r2SCAN+U predicts that Zn2Al3CrO8 (R-3m) has a rms displacement at 298 K (Zn, c) of 0.065 Å, a rms displacement at 298 K (Zn, perpendicular to c) of 0.065 Å, a rms displacement at 298 K (Al, c) of 0.060 Å, a rms displacement at 298 K (Al, perpendicular to c) of 0.057 Å, a rms displacement at 298 K (Cr, c) of 0.048 Å and a rms displacement at 298 K (Cr, perpendicular to c) of 0.055 Å.
r2SCAN+U gives Mn3CrO8 (P6_3mc) a rms displacement at 298 K (Mn, c) of 0.064 Å, a rms displacement at 298 K (Mn, perpendicular to c) of 0.053 Å, a rms displacement at 298 K (Cr, c) of 0.056 Å, a rms displacement at 298 K (Cr, perpendicular to c) of 0.060 Å, a rms displacement at 298 K (O, c) of 0.071 Å and a rms displacement at 298 K (O, perpendicular to c) of 0.067 Å.
r2SCAN+rVV10 predicts that Ba3Mg2As4 (C2/m) has a rms displacement at 298 K (Ba, a) of 0.104 Å, a rms displacement at 298 K (Ba, b) of 0.106 Å, a rms displacement at 298 K (Ba, c) of 0.107 Å, a rms displacement at 298 K (Mg, a) of 0.101 Å, a rms displacement at 298 K (Mg, b) of 0.100 Å and a rms displacement at 298 K (Mg, c) of 0.106 Å.
r2SCAN+rVV10 predicts that BaCa2Se3 (P-3m1) has a rms displacement at 298 K (Ba, c) of 0.099 Å, a rms displacement at 298 K (Ba, perpendicular to c) of 0.094 Å, a rms displacement at 298 K (Ca, c) of 0.097 Å, a rms displacement at 298 K (Ca, perpendicular to c) of 0.099 Å, a rms displacement at 298 K (Se, c) of 0.094 Å and a rms displacement at 298 K (Se, perpendicular to c) of 0.095 Å.
r2SCAN predicts that Lu3AlO6 (Cmc2_1) has a rms displacement at 298 K (O, a) of 0.076 Å, a rms displacement at 298 K (O, b) of 0.073 Å and a rms displacement at 298 K (O, c) of 0.071 Å.
r2SCAN predicts that LiSr3TaO6 (R-3c) has a rms displacement at 298 K (O, c) of 0.111 Å and a rms displacement at 298 K (O, perpendicular to c) of 0.104 Å.
r2SCAN+rVV10 predicts that (H3O)2ZrF6 (C2/c) has a rms displacement at 298 K (Zr, a) of 0.103 Å, a rms displacement at 298 K (Zr, b) of 0.087 Å, a rms displacement at 298 K (Zr, c) of 0.082 Å, a rms displacement at 298 K (O, a) of 0.133 Å, a rms displacement at 298 K (O, b) of 0.117 Å and a rms displacement at 298 K (O, c) of 0.156 Å.
r2SCAN gives Cu4CdZnSn2S8 (P-42m) a rms displacement at 298 K (Cu, c) of 0.133 Å, a rms displacement at 298 K (Cu, perpendicular to c) of 0.129 Å, a rms displacement at 298 K (Cd, c) of 0.123 Å, a rms displacement at 298 K (Cd, perpendicular to c) of 0.119 Å, a rms displacement at 298 K (Zn, c) of 0.113 Å and a rms displacement at 298 K (Zn, perpendicular to c) of 0.108 Å.
r2SCAN+U predicts that CaMg14CoO16 (P4/mmm) has a rms displacement at 298 K (O, c) of 0.066 Å and a rms displacement at 298 K (O, perpendicular to c) of 0.065 Å.
r2SCAN predicts that AlVO4 (aluminium vanadate) (Cmcm) has a rms displacement at 298 K (O, a) of 0.076 Å, a rms displacement at 298 K (O, b) of 0.074 Å and a rms displacement at 298 K (O, c) of 0.074 Å.
r2SCAN predicts that Ba3Sc2O5Se (P4/mmm) has a rms displacement at 298 K (Ba, c) of 0.094 Å, a rms displacement at 298 K (Ba, perpendicular to c) of 0.086 Å, a rms displacement at 298 K (Sc, c) of 0.075 Å, a rms displacement at 298 K (Sc, perpendicular to c) of 0.067 Å, a rms displacement at 298 K (O, c) of 0.108 Å and a rms displacement at 298 K (O, perpendicular to c) of 0.089 Å.
r2SCAN predicts that KLiPO3F·H2O (P2_1/c) has a rms displacement at 298 K (O, a) of 0.143 Å, a rms displacement at 298 K (O, b) of 0.144 Å, a rms displacement at 298 K (O, c) of 0.129 Å, a rms displacement at 298 K (F, a) of 0.167 Å, a rms displacement at 298 K (F, b) of 0.115 Å and a rms displacement at 298 K (F, c) of 0.174 Å.
r2SCAN gives scheelite gadolinium vanadate a rms displacement at 298 K (Gd, c) of 0.064 Å, a rms displacement at 298 K (Gd, perpendicular to c) of 0.069 Å, a rms displacement at 298 K (V, c) of 0.070 Å, a rms displacement at 298 K (V, perpendicular to c) of 0.060 Å, a rms displacement at 298 K (O, c) of 0.085 Å and a rms displacement at 298 K (O, perpendicular to c) of 0.085 Å.
r2SCAN+rVV10 predicts that YTeF (P4/nmm) has a rms displacement at 298 K (Y, c) of 0.102 Å, a rms displacement at 298 K (Y, perpendicular to c) of 0.079 Å, a rms displacement at 298 K (Te, c) of 0.097 Å, a rms displacement at 298 K (Te, perpendicular to c) of 0.078 Å, a rms displacement at 298 K (F, c) of 0.100 Å and a rms displacement at 298 K (F, perpendicular to c) of 0.112 Å.
r2SCAN predicts that E-type Ho2Si2O7 (Pnma) has a rms displacement at 298 K (O, a) of 0.083 Å, a rms displacement at 298 K (O, b) of 0.082 Å and a rms displacement at 298 K (O, c) of 0.081 Å.
r2SCAN+rVV10 gives BiIn2Te4 (P4/nnc) a rms displacement at 298 K (Bi, c) of 0.137 Å, a rms displacement at 298 K (Bi, perpendicular to c) of 0.136 Å, a rms displacement at 298 K (In, c) of 0.107 Å, a rms displacement at 298 K (In, perpendicular to c) of 0.148 Å, a rms displacement at 298 K (Te, c) of 0.134 Å and a rms displacement at 298 K (Te, perpendicular to c) of 0.130 Å.
r2SCAN gives Mo3B2 (P4/mbm) a rms displacement at 298 K (Mo, c) of 0.050 Å, a rms displacement at 298 K (Mo, perpendicular to c) of 0.051 Å, a rms displacement at 298 K (B, c) of 0.064 Å and a rms displacement at 298 K (B, perpendicular to c) of 0.065 Å.
r2SCAN+U gives Rb3Sr2UO6 (C2/m) a rms displacement at 298 K (Rb, a) of 0.132 Å, a rms displacement at 298 K (Rb, b) of 0.121 Å, a rms displacement at 298 K (Rb, c) of 0.116 Å, a rms displacement at 298 K (Sr, a) of 0.075 Å, a rms displacement at 298 K (Sr, b) of 0.075 Å and a rms displacement at 298 K (Sr, c) of 0.096 Å.
r2SCAN+rVV10 gives SnGe2As3 (C2/m) a rms displacement at 298 K (Sn, a) of 0.121 Å, a rms displacement at 298 K (Sn, b) of 0.099 Å, a rms displacement at 298 K (Sn, c) of 0.119 Å, a rms displacement at 298 K (Ge, a) of 0.132 Å, a rms displacement at 298 K (Ge, b) of 0.096 Å and a rms displacement at 298 K (Ge, c) of 0.116 Å.
r2SCAN gives Zn2SnO4 (Cmmm) a rms displacement at 298 K (Zn, a) of 0.104 Å, a rms displacement at 298 K (Zn, b) of 0.071 Å, a rms displacement at 298 K (Zn, c) of 0.079 Å, a rms displacement at 298 K (Sn, a) of 0.070 Å, a rms displacement at 298 K (Sn, b) of 0.060 Å and a rms displacement at 298 K (Sn, c) of 0.058 Å.
r2SCAN+U predicts that Ba3CoScO6 (R-3c) has a rms displacement at 298 K (O, c) of 0.076 Å and a rms displacement at 298 K (O, perpendicular to c) of 0.083 Å.
r2SCAN+U predicts that Mg7NiSi4O16 (P-1) has a rms displacement at 298 K (Mg, a) of 0.070 Å, a rms displacement at 298 K (Mg, b) of 0.071 Å, a rms displacement at 298 K (Mg, c) of 0.073 Å, a rms displacement at 298 K (Ni, a) of 0.061 Å, a rms displacement at 298 K (Ni, b) of 0.063 Å and a rms displacement at 298 K (Ni, c) of 0.071 Å.
r2SCAN gives ZnH2Se2O8 (P2_1/c) a rms displacement at 298 K (Zn, a) of 0.102 Å, a rms displacement at 298 K (Zn, b) of 0.106 Å, a rms displacement at 298 K (Zn, c) of 0.120 Å, a rms displacement at 298 K (H, a) of 0.208 Å, a rms displacement at 298 K (H, b) of 0.155 Å and a rms displacement at 298 K (H, c) of 0.186 Å.
r2SCAN+rVV10 gives Ba3Sn2S7 (P2_1/c) a rms displacement at 298 K (Ba, a) of 0.118 Å, a rms displacement at 298 K (Ba, b) of 0.131 Å, a rms displacement at 298 K (Ba, c) of 0.120 Å, a rms displacement at 298 K (Sn, a) of 0.108 Å, a rms displacement at 298 K (Sn, b) of 0.109 Å and a rms displacement at 298 K (Sn, c) of 0.112 Å.